Calculations on the band of the bend of OH bonded to Si (mixed with the Si-O stretch of OH bonded to Si; motion of the slab's own bonds; the 3rd highest in wavenumber of 3 such; one mode per cell) at the reacting site before the step (O)2Hf(NEtMe)2* + H2O → (O)2Hf(NEtMe)(OH)* + HNEtMe (earlier: Hf(NEtMe)4 binds at O-H and loses NEtMe as HNEtMe, then the grafted group loses NEtMe as HNEtMe to another O-H) on a-SiO<sub>2</sub> terminated by OH at an areal density of 4.1 nm⁻² (computational cell 1.5 nm² in area) with GGA-PBEsol (remark: not checked against measurements; one small patch, and a learned potential made the glass; less sure, as it couples to atoms that were held) yield an infrared intensity (per cell, field normal to the surface) of 0.2 km/mol.
With r²SCAN+rVV10, we obtain for the band of the rock of CH3 bonded to N (mixed with the antisymmetric N-C stretch of CH3 bonded to N; the 3rd highest in wavenumber of 3 such; 6 modes per cell) at the reacting site after the step O-H* + Hf(NMe2)4 → O-Hf(NMe2)3* + HNMe2 on Ge(100)-(2×1) with 0.5 ML OH and 0.5 ML H (one of each on every dimer, OH all on one side of the row) (computational cell 1.3 nm² in area) (remark: the product may have lower forms) a harmonic wavenumber of the band's lowest mode of 1078 cm-1 and a harmonic wavenumber of the band's highest mode of 1115 cm-1.
With DD-PBE0 on HSE06 geometries, we obtain for P on Si's site in ZrSiO4 in I41/amd (charge -2, spin 1/2, about C1 symmetry, nucleus: O with 1 Si at 1.67 Å and 2 Zr at 2.12 to 2.14 Å, 2.72 Å from the atom with the most spin) (remark: this charge is never the stable one) an isotropic ¹⁷O hyperfine coupling a of -17.2 MHz, an axial ¹⁷O hyperfine coupling b (A∥ = a + 2b) of -1.74 MHz, a quadrupole coupling eQVzz/h of ¹⁷O of -2.38 MHz and a net spin on the atom (in its Voronoi cell) of 0.012 electrons.
Calculations on CHCCHC on the mixed aluminum/ruthenium-terminated RuAl (110) surface with RPBE//rev-vdW-DF2 (remark: the same calculation in rev-vdW-DF2 missed its lab check) yield a formation energy (against CH4(g) and H2(g)) of 5.88 eV.
With r²SCAN on HSE06 geometries, we obtain for Al on Zr's site next to N on O's site in monoclinic ZrO2 in P21/c (charge +3, spin 1/2, on the O site with 3 Zr at a mean 2.09 Å, about C1 symmetry, nucleus: O with 1 N at 1.30 Å and 2 Zr at 2.18 to 2.40 Å, 1.3 Å from the atom with the most spin) (remark: in a test radical the isotropic part was over 25% off the all-electron value) an isotropic ¹⁷O hyperfine coupling a of -34.9 MHz and an axial ¹⁷O hyperfine coupling b (A∥ = a + 2b) of -41.3 MHz.
With r²SCAN, we obtain for a B<sub>i</sub> center in hexagonal germania a Bader charge of the B atom (defect charge -1) of 2.44 e.
With rev-vdW-DF2, we obtain for the reaction NiCp(NO)* → Ni(cyclo[CCHCHCHCH])(NO)* + H* on Ni-terminated δ-Ni2Si(100) (axes b < a < c) precovered with 22.9 Ni per nm² (slab area 1.05 × 10⁻¹⁴ cm² per cell) (remark: the program warned about an electronic state) a C-H distance in the transition state (breaking bond) of 1.84 Å, a magnitude of the transition state's imaginary frequency (rigid slab) of 602 cm-1, a net Bader charge on the adsorbate in the transition state of -1.14 e and a zero-point correction to the forward barrier of -0.21 eV.
Calculations on a surface Al atom (bonded to 5 O, and to O of the adsorbate; 0.3 Å below the adsorbate-free surface's top heavy atom; one of 2 alike) beside intact adsorbed acetylacetone (enol) on clean α-Al<sub>2</sub>O<sub>3</sub>(1-102) (areal coverage of 0.82 per square nanometer) with r²SCAN ΔSCF on r²SCAN+rVV10 geometries (remark: at best metastable, as a reacted form is lower) yield a core-level Al 2p3/2 binding-energy shift (relative to the substrate's own line) of 0.15 eV, an initial-state part of the Al 2p3/2 shift (relative to the substrate's own line) of 0.00 eV and a final-state (screening) part of the Al 2p3/2 shift (relative to the substrate's own line) of 0.15 eV.
With transition-state theory with Eckart tunneling on PW6B95-D3(BJ)//ωB97X-D3(BJ), we obtain for the gas-phase proton-transfer ligand exchange between AlH(CH<sub>3</sub>)<sub>2</sub> and HN(CH<sub>3</sub>)<sub>2</sub> forming AlH(N(CH<sub>3</sub>)<sub>2</sub>)(CH<sub>3</sub>) + CH<sub>4</sub> (remark: the same calculation in ωB97M-V missed its lab check on rates) a log10 of the rate constant in cm³ molecule⁻¹ s⁻¹ (100 °C, high-pressure limit) of -16.2, a log10 of the rate constant in cm³ molecule⁻¹ s⁻¹ (200 °C, high-pressure limit) of -15.9, a log10 of the rate constant in cm³ molecule⁻¹ s⁻¹ (300 °C, high-pressure limit) of -15.6 and a log10 of the rate constant in cm³ molecule⁻¹ s⁻¹ (400 °C, high-pressure limit) of -15.4.
Calculations on the reaction Pb* + 2 F* + HNMe2(g) → Pb vacancy + PbF(NMe2)(g) + HF(g) at a top Pb atom (originally bonded to 7 F) on β-PbF2(111) (1.35 nm² cell) with RPBE//r²SCAN+rVV10 (remark: r2SCAN+rVV10 missed its lab check on which materials etch; may include a rearrangement of the surface; the vacancy's form may be peculiar to r2SCAN+rVV10) yield an overall reaction energy per atom removed of 3.74 eV.
Calculations on a Sr<sub>Hf</sub> center in 1T-hafnium disulfide in P-3m1 (μ<sub>i</sub> = μ<sub>i</sub>(pure element) for every species) with r²SCAN+rVV10 with HSE06 band edges (remark: not checked against measurements) yield a formation energy with Fermi level in mid gap of 2.86 eV and a most stable charge with Fermi level in mid gap of -2 e.
Calculations on SiH<sub>2</sub>Cl<sub>2</sub>/Mo<sub>3</sub>Si(110) (Si termination, CO precoverage 3.0 nm⁻²) (slab area 1.35 × 10⁻¹⁴ cm² per cell) with optB88-vdW//rev-vdW-DF2 (remark: the same calculation in rev-vdW-DF2 missed its lab check on clean surfaces; an adsorbed state may be short-lived; it may split as it lands) yield an adsorption energy (negative if bound) of -1.35 eV and a change in adsorption energy from the clean surface (positive if weaker) of 0.09 eV.
Calculations on He at a vacancy trap on the N sublattice of molybdenum mononitride in Pnma (He surrounded by 4 Mo and 3 N, including the cost of creating the vacancy, relative to gas-phase He and pure elemental N) with PBEsol on rescaled r²SCAN geometries (remark: not checked against measurements; the defect's cell may have distorted, which slightly raises its energy) yield a solution energy (without zero-point energy) of 5.78 eV and a solution energy (with zero-point energy from r2SCAN) of 5.88 eV.
With r²SCAN with semicore states, we obtain for an In atom (bonded to 5 O at 2.06 to 2.18 Å) in amorphous In-Zn oxide (In:Zn = 5:1) (defect-free, quenched sample 5) (remark: such values missed their lab check, which had only other elements; a learned potential made the glass) a quadrupole coupling C_Q of ¹¹⁵In of 340 MHz.
Calculations on the reaction Ti(CH3CH(CH3)O)4* + H* → Ti(CH3CH(CH3)O)3* + CH3CH(CH3)OH* on Si-terminated C54-TiSi2(111) with RPBE//rev-vdW-DF2 (remark: this method puts whole depositions too far uphill) yield a reaction energy (each species adsorbed separately) of 0.34 eV.
Calculations on a Li<sub>Ga</sub> center in monoclinic gallium(III) oxide (charge -1, spin 1/2, on the Ga site with 4 O at a mean 1.84 Å, about Cs symmetry, nucleus: O with 2 Ga at 2.01 Å and 1 Li at 2.03 Å, with the most spin) with PBEsol on HSE06 geometries yield an isotropic ¹⁷O hyperfine coupling a of -22.2 MHz, an axial ¹⁷O hyperfine coupling b (A∥ = a + 2b) of -90.3 MHz, a quadrupole coupling eQVzz/h of ¹⁷O of -8.11 MHz and a net spin on the atom (in its Voronoi cell) of 0.625 electrons.
Calculations on the (N<sub>O</sub>–N<sub>O</sub>) defect complex in IGZO in P2/m (Ga and Zn ordered in rows, charge +2, spin 1, on the O site with 2 Ga and 2 Zn at a mean 1.99 Å and the O site with 3 In and 1 Zn at a mean 2.12 Å, about C1 symmetry, nucleus: Zn with 3 O at 1.96 to 2.00 Å and 1 N at 2.08 Å, 2.83 Å from the atom with the most spin) with PBEsol on HSE06 geometries (remark: the ground state is unsure; the isotropic part lacks core polarization) yield an isotropic ⁶⁷Zn hyperfine coupling a of 36.4 MHz and an axial ⁶⁷Zn hyperfine coupling b (A∥ = a + 2b) of 3.02 MHz.
Calculations on the dissociation of adsorbed CF into C and F adatoms on Ru(0001) with 3.9 preadsorbed C atoms per nm² (slab area 1.02 × 10⁻¹⁴ cm² per cell) with harmonic transition-state theory on optB88-vdW//rev-vdW-DF2 (remark: the same calculation in rev-vdW-DF2 missed its lab check on clean surfaces' barriers; the layer rearranges into a higher form than its reference, and a lower one may exist; the search may have missed a lower arrangement of the layer) yield a log10 of the forward rate constant in s⁻¹ (200 °C) of -0.9, a log10 of the forward rate constant in s⁻¹ (300 °C) of 1.5, a log10 of the forward rate constant in s⁻¹ (400 °C) of 3.2 and a log10 of the backward rate constant in s⁻¹ (300 °C, per site at unit coverages) of 3.7.
With PBE0-D3(BJ) on r²SCAN+rVV10 geometries, we obtain for the reaction Si-O + H2S → Si-SH + H-O of one molecule with one Si-O bond in porous OSG low-k dielectric (SiCOH) with Si:CH3 = 3:2 (represented by Si<sub>27</sub>C<sub>18</sub>O<sub>45</sub>H<sub>54</sub>) (averaged over 3 representative bonds) (remark: the same calculation in r2SCAN+rVV10 missed its lab check on reaction energies; the glass is a bond-switching model) a reaction energy (from the free gas and the empty glass, negative if favourable) of 0.78 eV.
With G0W0@ωB97X-D3(BJ)//ωB97X-D3(BJ), we obtain for gaseous Nb(O)H (name: hydridooxoniobium) (remark: not checked against measurements) a binding energy of occupied level 1 (counted from the highest, with levels of like energy grouped) of 7.6 eV, a binding energy of occupied level 2 (counted from the highest, with levels of like energy grouped) of 8.0 eV, a binding energy of occupied level 3 (counted from the highest, with levels of like energy grouped) of 10.4 eV, a binding energy of occupied level 4 (counted from the highest, with levels of like energy grouped) of 10.6 eV, a binding energy of occupied level 5 (counted from the highest, with levels of like energy grouped) of 12.3 eV and a binding energy of occupied level 6 (counted from the highest, with levels of like energy grouped) of 12.4 eV.
With B3LYP-D4/C-PCM, we obtain for the transition state in the aqueous cleavage of the Si-Si bond of SiH3-SiH3 (a cluster model of silicon) by HF2⁻ (6 further explicit waters, etchant at 1 mol/L, direct path with no adduct; at this point: Si-F forms, Si-Si breaks and 2 H transfers) a Si-Si distance (bond to the leaving group) of 3.335 Å, a magnitude of the imaginary frequency of 765 cm-1, a Si-F distance (forming bond) of 1.654 Å and an angle between the forming bond and the bond to the leaving group of 169 degrees.
Calculations on a P<sub>O</sub> center in zinc oxide (net spin moment: 0 μB for charge +1, 1 μB for charge 0) with DD-r²SCAN (remark: one charge is never the lowest (negative U); a lower electronic state was found; one vibration describes it poorly; such barriers missed their lab check, and real ones can be far lower) yield a classical capture barrier from the configuration-coordinate curves (hole capture at charge 0) of 0.10 eV.
Calculations on a Si atom (bonded to 3 O at 1.62 to 1.69 Å and 1 Si at 2.48 Å; 1.2 Å from the defect's centre; 3.7 Å into the amorphous SiO2 from the interface) at an O vacancy (charge 0; 2.6 Å into the amorphous SiO2 from the interface) in a stack of SiO<sub>2</sub> on a 4H-SiC(1-100) substrate with r²SCAN ΔSCF on HSE06 geometries (remark: atoms' shifts narrowly missed their lab check; one small model of the interface; the frozen core made Si's shifts 12% too large in test molecules; includes this model's interface dipole) yield a core-level Si 2p binding-energy shift (relative to the mean line inside the 4H-SiC without the defect) of 1.99 eV.
With ωB97X-V, we obtain for an oxidative-addition intermediate for Mo(CO)5(g) + HBr(g) → MoHBr(CO)5(g) (singlet state, old and new bonds both present) a Br-H distance (bond that the reaction breaks) of 1.47 Å, a Br-H Mayer bond order (bond that the reaction breaks) of 0.81, a Mo-Br distance (bond that the reaction forms) of 2.89 Å, a Mo-Br Mayer bond order (bond that the reaction forms) of 0.35, a Mo-H distance (bond that the reaction forms) of 2.18 Å and a Mo-H Mayer bond order (bond that the reaction forms) of 0.13.